First-principles data

compound & symmetry & case & theory & remark & result \\
\hline
ordered Sn0.6Si0.3Ge0.1 & #160 & +0.5% uniaxial strain along [11-20] & DFT (LDA) & - & energy relative to the unstrained cell 0.137 meV/atom; uniaxial stress, positive in tension 0.371 GPa \\
ordered Hg0.25Zn0.5Cd0.25S0.25Se0.75 & #8 & - & SevenNet-0 (machine-learned potential) & - & shear modulus (Hill average) 15.55 GPa; Young's modulus (Hill average) 42.24 GPa; highest zone-centre vibration of the computed cell 243.7 cm⁻¹; energy of mixing from HgZn3SSe3 and HgCd3SSe3 in the Cm structure 5.909 meV/atom; Poisson's ratio (Hill average) 0.358; longitudinal speed of sound in a polycrystal 3.513 km/s \\
Pb2CrSbO6 & #12 & - & DFT-HSE06 & - & net magnetic moment 0.30 μB per atom \\
ScPt2Ga & #194 & - & DFT-HSE06 & - & formation energy -1.20 eV per atom \\
CuHg2BSe2S2 & Pmn21 & - & DFT-PBEsol & - & lowest optical phonon at the zone centre (negative if imaginary) 22.92 cm⁻¹ \\
CaLiP & #194 & - & DFT-r2SCAN & - & lowest optical phonon at the zone centre (negative if imaginary) 109.4 cm⁻¹ \\
CoNiAl4 & #123 & - & DFT-PBEsol & - & density of states within about 0.4 eV of the Fermi level 0.551 states/eV per atom; highest zone-centre vibration of the computed cell 334.8 cm⁻¹ \\
Fe2NiSi & #216 & - & r2SCAN-L & - & density of states within about 0.2 eV of the Fermi level 0.598 states/eV per atom; mean Fermi velocity 3.937 10⁵ m/s; spin polarisation near the Fermi level -32.01 %; largest spin moment on one atom 2.694 μB \\
AuIn3As2Te2 & #115 & - & optB86b-vdW & doubtful: it includes the strain energy of another functional's geometry & formation energy -0.15 eV per atom \\
CsBC & P63/mmc & - & DFT-HSE06 & - & computed smallest direct gap 0.763 eV \\
Rb3Br2Cl & #63 & - & DFT-PBEsol & - & volume 38.4 Å³ per atom \\
Mg2LaTaO6 & #148 & - & GAM & - & lowest optical phonon at the zone centre (negative if imaginary) -41.77 cm⁻¹; mean electronic relative permittivity 4.288; long-wavelength refractive index (mean over directions) 2.071; birefringence (extraordinary less ordinary index) 0.054 \\
CuAu-type NbIr & - & +0.8% biaxial strain in the (110) plane & DFT-HSE06 & - & density of states within about 0.2 eV of the Fermi level 0.675 states/eV per atom; mean Fermi velocity 7.305 10⁵ m/s; energy relative to the unstrained cell 2.718 meV/atom; mean in-plane stress, positive in tension 3.264 GPa \\
BaPt2BAs & #107 & - & PET-OMat-S (machine-learned potential) & - & shear modulus (Hill average) 25.92 GPa; Young's modulus (Hill average) 69.68 GPa; elastic constant C11 132.3 GPa; elastic constant C12 44.46 GPa; elastic constant C13 56.46 GPa; elastic constant C33 95.21 GPa \\
ScZrNi4Ga2 & #187 & - & DFT-PBEsol & without LO-TO splitting & highest zone-center phonon frequency 257 cm⁻¹ \\
CsCl-type KH & Pm-3m & - & DFT-r2SCAN & - & static dielectric constant 10.0 \\
Mg4TeSe3 & P-43m & - & DFT-r2SCAN & - & longitudinal speed of sound in a polycrystal 4.488 km/s; transverse speed of sound in a polycrystal 2.215 km/s; elastic Debye temperature 244.0 K \\
Ga2AlN3 & #119 & at 10 GPa & DFT-PBEsol & - & volume 10.6 Å³ per atom \\
TiNb2Fe2Pd & #107 & - & DFT-PBEsol & - & formation energy -0.26 eV per atom \\
KLi2LaAs2 & #12 & - & DFT-HSE06 & - & volume 24.7 Å³ per atom \\
NaZnCdGaO4 & #82 & - & vdW-DF3-opt2 & - & hole mass (harmonic mean over directions) 0.577 m_e \\
ordered CdS0.75Se0.125Te0.125 & #160 & - & DFT (LDA) & doubtful: it includes the strain energy of another functional's geometry & formation energy -0.59 eV per atom \\
Ca2ZnO3 & #71 & - & DFT-HSE06 & - & computed smallest direct gap 2.717 eV \\
TiNi2Si2 & Fmmm & - & DFT-r2SCAN & - & volume 12.7 Å³ per atom \\
Ba2CuAuO4 & #123 & - & LAK & - & density of states within about 0.2 eV of the Fermi level 0.441 states/eV per atom; spin polarisation near the Fermi level -72.66 %; largest spin moment on one atom 0.200 μB \\
NbRh2Cu & P4/mmm & - & DFT-HSE06 & without LO-TO splitting & highest zone-center phonon frequency 235 cm⁻¹ \\
KTlLi4Nb2S8 & Pm & - & PET-MAD-S 1.6 (machine-learned potential) & - & volume 27.4 Å³ per atom \\
B2PSb & #160 & +4.5% biaxial strain in the (11-20) plane & DFT-r2SCAN & - & strain normal to the (11-20) plane -1.078 % \\
Sr2CdI6 & #162 & at 1.5 GPa & RS-DDH & - & computed band gap 3.92 eV \\
ScI3 & #148 & - & rVV10 & - & computed smallest direct gap 2.068 eV \\
ordered Cd0.8Mg0.2Se0.2Te0.8 & #160 & - & AM05 & doubtful: it includes the strain energy of another functional's geometry & formation energy -0.47 eV per atom \\
Sc2SbBi & #194 & - & DFT (LDA) & - & lowest optical phonon at the zone centre (negative if imaginary) 60.37 cm⁻¹ \\